First-principles data

We ran r2SCAN on r2SCAN+rVV10 geometries on a surface Hf atom (bonded to 6 O, and to I of the adsorbate; 1.8 Å below the adsorbate-free surface's top heavy atom) beside the adsorbed product of the step O-H* + O-HfI3* → (O)2HfI2* + HI (earlier: HfI4 binds at O-H and loses I as HI) on OH-terminated m-HfO2(-111) (terminal OH: 2.3 nm⁻², bridging OH: 2.3 nm⁻²) (coverage 0.76 per nm²) (remark: the product may have lower forms) and found that its initial-state Bader charge of Hf (no core hole) is 2.61 e and its final-state Bader charge of Hf, including the core-hole charge is 2.71 e.